Formula, Symmetry, Method, Bulk modulus K [GPa]
HfNiAl, Imma, DFT (r2SCAN), 154
Sc3GeS2, P6_322, DFT (PBEsol), 95
Sr4TiO6, R-3c, DFT (r2SCAN), 104
Sr4La2Bi2Zn3NiTa4O24, P-1, DFT (r2SCAN), 130
CsYO2, R-3m, r²SCAN+rVV10, 90
Ti2PS2, R-3m, DFT (r2SCAN), 42
KNi2AlO6, P-31m, r²SCAN+U, 73
NaTi3N4, R-3m, DFT (r2SCAN), 188